Simulation summary

Formula	Space group	Case	Functional	Remark	Result
ordered InSe0.5S0.5	-	neutral In vacancy (V_In) (next to 1 In, 2 S and 1 Se) in a sheet, calculated in a cell of 32 atoms	r2SCAN meta-GGA	doubtful	electron work function 6.22 eV
PdPt3Zr2Si4	P-4m2	neutral native Si interstitial (Si_i), calculated in a cell of 40 atoms	HSE06 hybrid DFT	-	DOS near EF (about ±0.4 eV) 0.307 states/eV per atom
perovskite CrInO3(001) surface	-	10.3 Å thick layer	HLE17	not the ground state	net spin moment 0.60 Bohr magnetons per atom
MnVRb2F6	Fm-3m	-	r2SCAN meta-GGA	-	unit-cell edge length a 8.401 Å
Sr6TeSe2I6	C2/m	-	rMS-RPBEl	doubtful: it includes the strain energy of another functional's geometry	E_form -1.83 eV per atom
KNa7O4	P3m1	-	HSE06 hybrid DFT	-	E_form -1.03 eV per atom
γ′-Ni3Al	Pm-3m	Rh substituting for Al, 1 in 8	HSE06 hybrid DFT	doubtful	substitution energy 2.13 eV
Rb5KAsBi	P3m1	-	HSE06 hybrid DFT	-	mixing energy relative to K6AsBi and Rb6AsBi in the P-6m2 structure 6.549 meV/atom
AgPd2IrO6	R3	-	MS1	-	V/N 11.9 A^3/atom
CoZrBC(100) surface	P4/nmm	10.1 Å thick layer	DFT (PBEsol)	-	surface energy per unit area 3.16 J m-2
HgCd2O3(010) surface	Imm2	16.2 Å thick layer	DFT-LDA	doubtful: it includes the strain energy of another functional's geometry	surface energy per unit area 0.88 J m-2
SnZrS3Se	Imm2	Nb replacing Sn (Nb_Sn), 1 of 4 replaced	LAK	doubtful: it includes the strain energy of another functional's geometry	substitution energy -2.08 eV
Pt3RuY4	P4/mmm	Hf replacing Y (Hf_Y) (14-fold site), 1 of 16 replaced	HSE06 hybrid DFT	-	DOS near EF (about ±0.4 eV) 0.371 states/eV per atom
Nb2CN(11-20) surface	P6_3/mmc	4.7 Å thick layer	r²SCAN+SOC	doubtful: it includes the strain energy of another functional's geometry	surface energy per unit area 2.64 J m-2
NiFeTe	-	Mn replacing Fe (Mn_Fe) in a sheet, 1 of 8 replaced	r2SCAN meta-GGA	-	DOS near EF (about ±0.4 eV) 0.622 states/eV per atom; spin polarization around the Fermi energy -14.23 %; largest single-site spin moment (m_max) 3.639 μB
LiC2O2	C2/m	-	HSE06 hybrid DFT	-	calculated widest DOS gap near the Fermi level EF 3.741 eV; calculated ε(lowest unoccupied) − ε(highest occupied) 3.741 eV